Calculated properties

HSE06 predicts that the Ti_{Ga}–V_{O} center in monoclinic Ga₂O₃ (CN(Ga site) = 6 O at 2.00 Å on average, CN(O site) = 4 Ga at 2.01 Å on average, total moment 0 μ_B in the +3 charge state and 1 μ_B in the +2 charge state) (remark: one charge is never the lowest (negative U); the pair isn't bound at some charges) has a trap level Et − Ev (+3/+2) of 2.86 eV and a trap depth Ec − Et (+3/+2) of 1.35 eV.
HISS predicts that Cᵢ in monoclinic ZrO₂ (space group #14) (total magnetization (μB): 1 for q = +1, 0 for q = 0) (remark: one charge is never the lowest (negative U); this method missed its lab check) has a trap level Et − Ev (+1/0) of 4.29 eV and a trap depth Ec − Et (+1/0) of 1.84 eV.
HSE06 gives the Hᵢ–Oᵢ center in zinc-blende SiGe (space group #216) (atomically ordered alloy, net magnetization 0 μB/cell (q = +1), 1 μB/cell (q = 0), metastable structure at q = +1) (remark: one charge is never the lowest (negative U)) a trap level Et − Ev (+1/0) of 0.35 eV and a trap depth Ec − Et (+1/0) of 0.74 eV.
HSE06 gives C_{N} in h-BN (total magnetization (μB): 1 for q = 0, 0 for q = -1) a trap level Et − Ev (0/-1) of 2.43 eV and a trap depth Ec − Et (0/-1) of 3.12 eV.
DD-r2SCAN gives the C_{O}–Cl_{O} center in sapphire (Al₂O₃) (energetically preferred configuration in each charge state) (remark: not checked against measurements) a trap level Et − Ev (+1/0) of 4.52 eV, a pressure coefficient of the (+1/0) charge transition level with respect to the valence band edge of 8 meV/GPa and a d[EC − ε(+1/0)]/dP of 42 meV/GPa.
HISS gives the N_{O}–N_{O} center in monoclinic HfO₂ (space group #14) (O sites with 4 Hf ligands, mean bond length 2.20 Å, and 4 Hf ligands, mean bond length 2.20 Å, net spin moment 0 μB when the charge is 0 and 1 μB when it is -1, metastable geometry at charge 0) (remark: one charge is never the lowest (negative U); this method missed its lab check) a trap level Et − Ev (0/-1) of 3.35 eV and a trap depth Ec − Et (0/-1) of 3.22 eV.
r²SCAN predicts that Cu_{Si} in sinoite (Si₂N₂O) (total magnetization (μB): 4 for q = +1, 3 for q = 0) (remark: one charge would lose its carrier to a band; this method missed its lab check) has a trap level Et − Ev (+1/0) of -0.12 eV and a trap depth Ec − Et (+1/0) of 5.75 eV.
dielectric-dependent range-separated hybrid r2SCAN gives substrate-free 1L 2H-MoTe₂ with one Ga adatom (remark: the defect holds the carrier little better than the perfect sheet does; a charge is only barely stable; such values missed their lab check) a trap level Et − Ev (0/-1) of 1.72 eV, a trap depth Ec − Et (0/-1) of 0.18 eV and a (0/-1) transition level referenced to vacuum of -3.68 eV.
r2SCAN+rVV10 with HSE06 band edges gives Ti_{Ga} in AlGaSb₂ (space group #115) (alloy with an ordered atomic arrangement) (remark: spin-orbit coupling matters here, and is left out; less sure for a partly filled d or f shell; this method missed its lab check) a trap level Et − Ev (+1/0) of 0.29 eV, a trap depth Ec − Et (+1/0) of 0.80 eV, a trap level Et − Ev (0/-1) of 0.85 eV and a trap depth Ec − Et (0/-1) of 0.24 eV.
r²SCAN predicts that Cᵢ in 3C-SiC (space group #216) (total magnetization (μB): 0 for q = +2, 1 for q = +1) (remark: this method missed its lab check) has a trap level Et − Ev (+2/+1) of 0.70 eV and a trap depth Ec − Et (+2/+1) of 1.02 eV.
DD-r2SCAN gives the Mg_{Sc}–V_{Sc} center in cubic Sc₂O₃ (energetically preferred configuration in each charge state) (remark: the spin is unsure; its two charges lie on unlike sites or axes; not checked against measurements) a trap level Et − Ev (0/-1) of 2.02 eV, a pressure coefficient of the (0/-1) charge transition level with respect to the valence band edge of 0 meV/GPa and a d[EC − ε(0/-1)]/dP of 8 meV/GPa.
r2SCAN+rVV10 gives substitutional defect Mg_S in an unsupported 2H-WS₂ sheet one monolayer thick (remark: such values missed their lab check) a trap level Et − Ev (0/-1) of 1.77 eV, a trap depth Ec − Et (0/-1) of 0.20 eV and a (0/-1) transition level referenced to vacuum of -4.18 eV.
r2SCAN+rVV10 with HSE06 band edges gives Sr_{Sb} in stibnite Sb₂S₃ (Wyckoff 4c, CN = 6 (S), d_avg = 2.84 Å) (remark: this method missed its lab check) a trap level Et − Ev (+1/-1) of 0.45 eV and a trap depth Ec − Et (+1/-1) of 1.37 eV.
r²SCAN gives Nᵢ in C (space group #227) (total magnetization (μB): 1 for q = 0, 0 for q = -1) (remark: this method missed its lab check) a trap level Et − Ev (0/-1) of 3.50 eV and a trap depth Ec − Et (0/-1) of 0.86 eV.
r2SCAN+rVV10 with HSE06 band edges gives Nᵢ in ZnMgSe₂ (space group #115) (alloy with an ordered atomic arrangement) (remark: a lower state may be missing; the host's gap may be too narrow) a trap level Et − Ev (+1/0) of 1.05 eV, a trap depth Ec − Et (+1/0) of 1.89 eV, a trap level Et − Ev (0/-1) of 1.49 eV and a trap depth Ec − Et (0/-1) of 1.46 eV.
HISS predicts that N_{O} in hexagonal La₂O₃ (net magnetization 0 μB (q = +7), 1 μB (q = +6), metastable geometry for q = +6) (remark: it has rearranged away from the named sites; one charge is never the lowest (negative U); an unsure charge correction; this method missed its lab check) has a trap level Et − Ev (+7/+6) of 4.26 eV and a trap depth Ec − Et (+7/+6) of 1.64 eV.